DFT results

| Compound | Symmetry | System | Functional | Remark | Result |
|---|---|---|---|---|---|
| gas-phase reaction NbCl → Nb + Cl | - | - | ωB97M-V//PBE0-D3(BJ) | not checked against measurements; spin-orbit coupling is treated only roughly | bond dissociation enthalpy at 298 K 437.1 kJ mol⁻¹; reaction Gibbs free energy at 298 K and 1 bar 410 kJ mol⁻¹; reaction Gibbs free energy at 500 K and 1 bar 391 kJ mol⁻¹; reaction Gibbs free energy at 700 K and 1 bar 371 kJ mol⁻¹ |
| cleavage of the Ge–Si bond by aqueous F⁻ in the GeHF2-SiH3 cluster model of SiGe | - | 3 additional explicit H₂O, etchant at 1 mol L⁻¹, alternative pathway (associative) rather than the lowest found | PBE0-D3(BJ)/SMD//B3LYP-D4 | this method missed its lab check; rough, as a constrained structure stands in for a saddle; ωB97M-V's barriers for Ge and SiGe are far above those from measured etch rates | effective activation Gibbs energy at 25 °C (maximum rise above the lowest preceding minimum, reactants included) 150.2 kJ mol⁻¹ |
| substitutional Cl at the Ru site of the Σ5 (210)[001] symmetric tilt grain boundary in CsCl-type RuAl | - | one solute per 1.19 nm² of boundary area | RPBE | not checked against measurements | Rice-Wang change in work of separation per solute atom, solute left in its as-cleaved position (negative if embrittling) -2.32 eV |
| pristine (0001) facet of Ru | - | ordered monolayer of the phosphonic acid C11H25O3P (R-PO(OH)2 → RPO3H* + ½ H2, R = undecyl), Γ = 3.97 molecules nm⁻², 1/cell | rev-vdW-DF2 | this kind of calculation missed its lab check; such changes were mostly too negative | work function shift ΔΦ on coating -2.51 eV |
| a-InGaZnO4 (low density, 5.53 g/cc) | - | O atom (bonded to 3 In at 2.09 to 2.17 Å), melt-quench model no. 1, without defects | LAK on r2SCAN geometries | such values missed their lab check; a learned potential made the glass | ¹⁷O quadrupole coupling constant (C_Q) 5.41 MHz |
| clean Si(001)-(2×1) surface | - | band of the Ge-H stretch of GeH bonded to three Si (one mode per cell) at the reacting site after the step SiH4(g) → SiH3* + H* (at neighbouring atoms of two dimers in one row (bare Ge and bare Ge)), supercell cross-section 2.4 nm² | PBEsol | the product may have lower forms | vibrational frequency in the harmonic approximation 1990 cm^-1 |
| surface reaction N2H4(ads) → 2 NH2(ads) on Mo(110) with 2.3 preadsorbed Cp ligands per nm² | - | cell cross-section 1.75 nm^2 | optB88-vdW//rev-vdW-DF2 | not checked against measurements | surface reaction energy ΔE, each adsorbate in its own cell -2.91 eV |
| cyclo[C(CHCH2)CHCHCHCH](ads) + O(ads) → cyclo[C(CHCH)CHCHCHCH](ads) + OH(ads) on Ir(211) | - | - | harmonic transition-state theory on r2SCAN+rVV10//rev-vdW-DF2 | the same calculation in rev-vdW-DF2 missed its lab check on barriers | common logarithm of the rate constant of the forward reaction in s⁻¹ per site, at 200 °C and unit coverages -2.0; common logarithm of the rate constant of the forward reaction in s⁻¹ per site, at 300 °C and unit coverages 0.6; common logarithm of the rate constant of the forward reaction in s⁻¹ per site, at 400 °C and unit coverages 2.5; log10 of the reverse rate constant in s⁻¹ at 300 °C, per site at unit coverages 3.1 |
| amorphous GaZnO_x (Ga/Zn = 1/2) | - | Zn atom (bonded to 3 O and 1 H; to 5 O without the defect; 1.78 Å from the defect) at an O vacancy holding two H (charge 0; as two H on metals; the missing O was bonded to 2 Ga and 1 Zn; nearest metals Ga at 1.8 Å, Zn at 2.0 Å, Zn at 2.5 Å, Zn at 2.6 Å and Zn at 3.5 Å) | HSE06 on r2SCAN geometries | such values missed their lab check; a learned potential made the glass; includes a lasting rearrangement of the glass | electric quadrupole interaction constant C_Q(⁶⁷Zn) 22.7 MHz |
| initially uncovered monoclinic-phase HfO2 (-111) facet following adsorption of 5.3 HCl per square nanometre | - | reaction HCl(g) → HCl(surface, split or whole), 1.31 nm^2 surface supercell | r2SCAN+rVV10 | not checked against measurements; a rebuilt layer, which a real surface needn't reach | mean differential reaction energy over the range from zero to this coverage -1.72 eV; coverage-averaged reaction energy, 3.1 nm⁻² → this coverage -1.34 eV |
| non-crystalline SiO2 carrying 4.1 OH per nm² of surface | - | O atom (bonded to C and Hf; one of 3 alike) of intact adsorbed Hf(OMe)4, θ = 0.69 nm⁻² | HSE06 ΔSCF on r2SCAN+rVV10 geometries | not checked against measurements; one small patch, and a learned potential made the glass; the surface is metastable, as it has a lower form | E_B(O 1s) − E_B(O 1s of O bonded to C and Hf in Hf(OMe)4 gas) -0.13 eV |
| cobalt monosilicide | P213, cubic | free-standing (111) slab, 0.76 nm thick,, 12-atomic-layer slab, asymmetrically terminated, top ending in Co and truncated 0.71 Å above the next Si layer, 300 K, J ∥ [1-21] | RPBE on rescaled r2SCAN geometries | not checked against measurements; functionals differ widely on its moments | ballistic conductance per unit width 2.65 G₀/nm; ballistic Landauer conductance per cross-sectional area G/A 0.266 ×10¹⁵ S/m²; (G_bal/A)/(G_bal/A)_bulk 3.49; conductivity normalised by its bulk value at the same constant τ 3.03; relative contribution of the majority spin channel to the total ballistic conductance 50 % |